La3Co2Si4 (space group C2/m) by r²SCAN → C46 -2.6 GPa
Nb14SbTa (space group P4/mmm, tetragonal) by r²SCAN → avg. Im ε_inter for λ from 800 to 2500 nm 53